Sr2CdSb2 (space group Cmc21)
functional: DFT-LDA
remark: doubtful: it includes the strain energy of another functional's geometry
formation energy per atom: -0.88 eV/atom

InGa4As3P2 (space group R3m)
functional: DFT (PBEsol)
formation energy per atom: -0.29 eV/atom

Y2InGaC2O2 (space group P3m1)
functional: DFT (PBEsol)
formation energy per atom: -1.29 eV/atom

NbS (space group P63/mmc), started as wurtzite
functional: PET-MAD-S 1.6 (machine-learned potential)
formation energy per atom: -0.67 eV/atom

RhNi6Cu5 (space group Immm)
functional: DFT (PBEsol)
formation energy per atom: 0.05 eV/atom

MgTl2HfTe4 (space group P4/nbm)
functional: HSE06 hybrid DFT
remark: doubtful: it includes the strain energy of another functional's geometry
formation energy per atom: -0.69 eV/atom

In2NBi (space group P4/nmm)
functional: HSE06 hybrid DFT
remark: doubtful: it includes the strain energy of another functional's geometry
formation energy per atom: 0.37 eV/atom

Pb6CdSTe6 (space group R3m)
functional: WC
remark: doubtful: it includes the strain energy of another functional's geometry
formation energy per atom: -0.41 eV/atom